DFT results

Within r2SCAN with HSE06 band edges, potassium at the carbon position (K_C) in 4H-SiC (Wyckoff 2b site, 4-fold coordinated by Si, mean neighbour distance 1.88 Å) (remark: a lower state may be missing) is found to have a zero phonon line (electron capture at charge +2) of 1.69 eV, a relaxation energy (electron capture at charge +2) of 0.17 eV, a mean phonon energy (electron capture at charge +2) of 89 meV, a lower bound on the Huang Rhys factor (electron capture at charge +2) of 1.9, a classical barrier to nonradiative capture (electron capture at charge +2) of 3.52 eV and an emission width at 300 K (electron capture at charge +2) of 0.30 eV.

Within DFT-HSE06, gold at the cadmium position (Au_Cd) in cubic CdTe is found to have a zero phonon line (electron capture at charge 0) of 1.19 eV, a relaxation energy (electron capture at charge 0) of 0.13 eV, an emission peak if radiative (electron capture at charge 0) of 1.06 eV and an emission width at 300 K (electron capture at charge 0) of 0.20 eV.

An interstitial cobalt atom (Co_i) in wurtzite GaN was studied in r2SCAN with HSE06 band edges (remark: a lower state may be missing), where its zero phonon line (electron capture at charge +2) equals 2.15 eV, its relaxation energy (electron capture at charge +2) equals 0.54 eV, its mean phonon energy (electron capture at charge +2) equals 71 meV, its lower bound on the Huang Rhys factor (electron capture at charge +2) equals 7.6, its classical barrier to nonradiative capture (electron capture at charge +2) equals 1.20 eV and its emission width at 300 K (electron capture at charge +2) equals 0.49 eV.

Within r2SCAN with HSE06 band edges, Ti on Cd's site in zinc-blende CdS in F-43m (remark: this method missed its lab check on levels) is found to have a zero phonon line (hole capture at charge +1) of 1.17 eV, a relaxation energy (hole capture at charge +1) of 0.47 eV, a mean phonon energy (hole capture at charge +1) of 36 meV, a lower bound on the Huang Rhys factor (hole capture at charge +1) of 13.1, a classical barrier to nonradiative capture (hole capture at charge +1) of 0.27 eV and an emission width at 300 K (hole capture at charge +1) of 0.39 eV.